DFT results

- CuPbF<sub>4</sub> [No. 12]: HSE06 hole mass (harmonic mean over directions) 1.962 m_e, largest spin moment on one atom 0.798 μB
- GaBi<sub>2</sub>SbTe<sub>6</sub> [No. 1]: rVV10 (remark: doubtful: the gap is so narrow that the bands may be inverted) hole mass (harmonic mean over directions) 0.179 m_e
- Al<sub>4</sub>B<sub>3</sub>N<sub>6</sub>P [No. 160]: N12 (remark: doubtful: the gap is so narrow that the bands may be inverted) hole mass (harmonic mean over directions) 0.389 m_e
- COS [No. 160], pressurized to 3 GPa: rVV10 hole mass (harmonic mean over directions) 2.660 m_e
- ZrBi<sub>2</sub>Cu<sub>2</sub>O<sub>4</sub>Se<sub>2</sub> [No. 139]: HLE17 hole mass (harmonic mean over directions) 0.902 m_e
- Dy<sub>2</sub>Si<sub>2</sub>O<sub>7</sub> [No. 12]: r2SCAN (remark: doubtful) hole mass (harmonic mean over directions) 8.405 m_e
- Sr2ZrTiO6 [P4mm]: PBEsol (remark: doubtful) hole mass (harmonic mean over directions) 1.428 m_e
- AgTlBr2Cl2 [Cm]: r2SCAN+D3(BJ) hole mass (harmonic mean over directions) 1.354 m_e
- PdS<sub>6</sub>Br<sub>2</sub> [No. 2]: LDA hole mass (harmonic mean over directions) 1.307 m_e
- Zn<sub>2</sub>MgCl<sub>6</sub> [No. 12]: HSE06 (remark: doubtful) hole mass (harmonic mean over directions) 1.414 m_e
- Ba2CaB6O12 [R-3]: mBJ hole mass (harmonic mean over directions) 3.123 m_e, median energy of the optical transitions 14.86 eV
- Cu3AuS2 [R32]: r2SCAN hole mass (harmonic mean over directions) 1.380 m_e, elastic constant C11 92.74 GPa, elastic constant C12 76.00 GPa, elastic constant C13 29.99 GPa, elastic constant C33 68.03 GPa